Computed values

With hybrid DFT (HSE06), we obtain for the (Ti_Al–Zn_Al) defect complex in AlN a binding energy (positive if they attract) (Ti_Al(+1) + Zn_Al(0) → Ti_Al–Zn_Al(+1)) of 0.18 eV, a binding energy (positive if they attract) (Ti_Al(+1) + Zn_Al(-1) → Ti_Al–Zn_Al(0)) of 0.68 eV and a binding energy (positive if they attract) (Ti_Al(0) + Zn_Al(-1) → Ti_Al–Zn_Al(-1)) of 0.14 eV.
With hybrid DFT (HSE06), we obtain for the (Al_Zr–V_O) defect complex in HfZrO4 (Pc) (compositionally ordered alloy) a binding energy (positive if they attract) (Al_Zr(0) + v_O(+2) → Al_Zr–v_O(+2)) of 0.82 eV, a binding energy (positive if they attract) (Al_Zr(-1) + v_O(+2) → Al_Zr–v_O(+1)) of 1.15 eV, a binding energy (positive if they attract) (Al_Zr(-1) + v_O(+1) → Al_Zr–v_O(0)) of 0.78 eV, a binding energy (positive if they attract) (Al_Zr(-1) + v_O(0) → Al_Zr–v_O(-1)) of 0.28 eV and a binding energy (positive if they attract) (Al_Zr(-1) + v_O(-2) → Al_Zr–v_O(-3)) of -0.42 eV.
With hybrid DFT (HSE06), we obtain for the (F_O–Sc_Hf) defect complex in HfO2 (Pca21) a binding energy (positive if they attract) (F_O(+1) + Sc_Hf(0) → F_O–Sc_Hf(+1)) of 0.28 eV, a binding energy (positive if they attract) (F_O(+1) + Sc_Hf(-1) → F_O–Sc_Hf(0)) of 0.50 eV and a binding energy (positive if they attract) (F_O(-1) + Sc_Hf(-1) → F_O–Sc_Hf(-2)) of 0.25 eV.
With hybrid DFT (HSE06), we obtain for Li on Mg's site next to a vacancy of Mg in MgO (Fm-3m) a binding energy (positive if they attract) (Li_Mg(0) + v_Mg(0) → Li_Mg–v_Mg(0)) of 1.23 eV, a binding energy (positive if they attract) (Li_Mg(-1) + v_Mg(0) → Li_Mg–v_Mg(-1)) of 0.34 eV, a binding energy (positive if they attract) (Li_Mg(-1) + v_Mg(-1) → Li_Mg–v_Mg(-2)) of -0.24 eV and a binding energy (positive if they attract) (Li_Mg(-1) + v_Mg(-2) → Li_Mg–v_Mg(-3)) of -0.92 eV.